diamond cubic Si (Fd-3m), Ni on Si's site, charge -2, spin 1, about C3v symmetry, nucleus: Si with 4 Si at 2.35 to 2.36 Å, 6.02 Å from the atom with the most spin, mean of 3 alike / PBEsol on HSE06 geometries (remark: the isotropic part lacks core polarization) / isotropic ²⁹Si hyperfine coupling a: -3.21 MHz / axial ²⁹Si hyperfine coupling b (A∥ = a + 2b): -1.00 MHz